wurtzite AlN, diffusion of interstitial chromium, path: the lowest for long-range travel within one plane, charge 0 / HSE06 (remark: a change of spin could lower the barrier; the supercell may bias an open shell's anisotropy; not checked against measurements) / slope of migration energy vs. tensile biaxial strain in the (001) plane: 35 meV/% / lowest (signed) strain coefficient of the migration energy among orientations, under uniaxial tension along [100]: -6 meV/% / highest change in migration barrier per unit tensile strain over all orientations, uniaxial stress along [100]: 48 meV/%